We ran DFT (PBEsol) on Co5Pd3 (I4/mmm) and found that its lattice parameter a is 5.177 angstrom and its length of lattice vector c is 7.270 angstrom.
When AgAl (Pmmn) is calculated with r2SCAN meta-GGA, the lattice parameter a is 2.902 angstrom, the b-axis lattice constant is 4.718 angstrom, the length of lattice vector c is 4.761 angstrom, the density is 6.872 g/cm3, the average nearest-neighbor distance is 2.748 angstrom and the closest atom–atom distance is 2.748 angstrom.